We ran r²SCAN on orthorhombic HfCs2As2O8 (Pnma, No. 62) and found that its formation energy per atom is -2.1 eV atom⁻¹.
When Sm16RuZn7Sb32 (I-42m) is calculated with r2SCAN+rVV10, the formation energy per atom is -0.8 eV atom⁻¹.
When ZrSnTe4 (Cmc21) is calculated with r2SCAN+rVV10, the formation energy per atom is -0.6 eV atom⁻¹.
We ran r²SCAN on hexagonal Ti3Mg2O8 (P63mc, No. 186) and found that its formation energy per atom is -3.2 eV atom⁻¹.
We ran r²SCAN on trigonal Fe2MgO6 (P-31m, No. 162) and found that its formation energy per atom is -1.6 eV atom⁻¹.
We ran r²SCAN on orthorhombic Ga2Ni2Sr (Fddd, No. 70) and found that its formation energy per atom is -0.4 eV atom⁻¹.
We ran r²SCAN on orthorhombic SnZr3N (Cmcm, No. 63) and found that its formation energy per atom is -1.1 eV atom⁻¹.
When orthorhombic InYBa2Se5 (Cmc21, No. 36) is calculated with r2SCANh, the formation energy per atom is -2.0 eV atom⁻¹.
We ran r²SCAN on orthorhombic Cs2ZrO8P2 (Pnma, No. 62) and found that its formation energy per atom is -2.7 eV atom⁻¹.
When ScMg11Hg (C2/m) is calculated with r²SCAN, the formation energy per atom is 0.0 eV atom⁻¹.
When hexagonal Ga3Nb2Zr3 (P63/mcm, No. 193) is calculated with r²SCAN, the formation energy per atom is -0.6 eV atom⁻¹.
When tetragonal Zr2Ba3O6 (I4/mmm, No. 139) is calculated with r²SCAN, the formation energy per atom is -3.2 eV atom⁻¹.
When tetragonal Zr3Si2 (P4/mbm, No. 127) is calculated with r2SCAN+rVV10, the formation energy per atom is -0.9 eV atom⁻¹. As measured, Zr3Si2 (P4/mbm) has a formation enthalpy of -385 kJ/mol (298 K).
We ran r2SCAN+D4 on monoclinic As2Te2Se (C2/m, No. 12) and found that its formation energy per atom is -0.1 eV atom⁻¹.
When monoclinic Cu2SiS3 (Cc) is calculated with r2SCAN+rVV10, the formation energy per atom is -0.6 eV atom⁻¹.
We ran HSE06+D3 on trigonal Bi4As2Te3 (P-3m1, No. 164) and found that its formation energy per atom is -0.1 eV atom⁻¹.
When alpha-iron thiogallate is calculated with vdW-DF-cx, the formation energy per atom is -0.6 eV atom⁻¹.
We ran r²SCAN on orthorhombic Ni31Mo16Sb (Fmm2, No. 42) and found that its formation energy per atom is 0.0 eV atom⁻¹.
When orthorhombic Hf2Ge (Pnma, No. 62) is calculated with r²SCAN, the formation energy per atom is -0.6 eV atom⁻¹.
We ran r²SCAN on Rh7Ir3 (C2/m) and found that its formation energy per atom is 0.0 eV atom⁻¹.
When monoclinic TiGa7La24O48 (Cm, No. 8) is calculated with r2SCANh, the formation energy per atom is -3.4 eV atom⁻¹.
When ErBiCl6 (C2) is calculated with HSE06+D3, the formation energy per atom is -1.8 eV atom⁻¹.
When Mn5Si3-type Zr5Si3 is calculated with GGA-PBEsol, the formation energy per atom is -0.9 eV atom⁻¹. In the lab, it shows a formation enthalpy of -613 kJ/mol.
We ran BEEF-vdW on Re2RhPt8 (C2/m) and found that its formation energy per atom is -0.1 eV atom⁻¹.
We ran r²SCAN on tetragonal AlFe6Ge (P4/mmm, No. 123) and found that its formation energy per atom is -0.1 eV atom⁻¹.
When cubic AlW3V4 (Im-3m, No. 229) is calculated with r²SCAN, the formation energy per atom is -0.2 eV atom⁻¹.
We ran r2SCAN+rVV10 on cubic SnGaPt (F-43m, No. 216) and found that its formation energy per atom is -0.5 eV atom⁻¹.
When monoclinic SnSc5S4 (C2/m, No. 12) is calculated with r²SCAN, the formation energy per atom is -1.8 eV atom⁻¹.
When tetragonal Sc2SiS (I41/amd, No. 141) is calculated with HSE, the formation energy per atom is -1.4 eV atom⁻¹.
When tetragonal Sn3InSc2 (I41/amd, No. 141) is calculated with r²SCAN, the formation energy per atom is -0.5 eV atom⁻¹.
When tetragonal ordered Mg0.5Zn0.5Se (I-42d, No. 122) is calculated with HSE, the formation energy per atom is -1.1 eV atom⁻¹.
When rhombohedral neodymium aluminate is calculated with r²SCAN, the formation energy per atom is -3.6 eV atom⁻¹. Experiment gives it a formation enthalpy of -1794.1 kJ/mol (perovskite, 298 K).